{"formula": "aqueous-phase B–N bond cleavage of B(NH2)2–NHB(NH2)2 by the HF2⁻ anion (cluster model of boron nitride)", "case": "with 3 extra explicit water molecules and 1 M etchant, via an associative route", "xc": "ωB97M-V/SMD//B3LYP-D4", "remark": "this method missed its lab check", "relative electronic energy of intermediate 3 (adduct, separated reactants as zero) [kJ/mol]": -54.2, "electronic energy of the fourth transition state (B–N bond breaking) with respect to the isolated reactants [kJ/mol]": -18.5, "ΔE_elec of the product complex vs. separated reactants [kJ/mol]": -93.3}